We ran LC-ωPBE-D3(BJ)/SMD//B3LYP-D4 with no outer waters and a literature proton hydration energy on the aqueous equilibrium [GeCl(OH)3] + Cl⁻ + H⁺ ⇌ [GeCl2(OH)2(H2O)] (remark: not checked against measurements, and ωB97M-V/SMD's mean absolute error on binding constants is 8.1 log units) and found that its log10(Keq) at T = 25 °C is 0.8.
We ran r2SCAN+rVV10 on polar orthorhombic (Pca21) ZrO2 with Al on 6.25% of the cation sites and Ta on 6.25% of the cation sites (stress-free, one quasi-random Zr28Al2Ta2O64 cell, uniform polarization reversal with the polar and spacer layers swapping roles) (remark: not checked against measurements; the band's highest image may be no saddle; another path to the same state is lower) and found that its ΔEsw (switching barrier) is 60.0 meV per formula unit.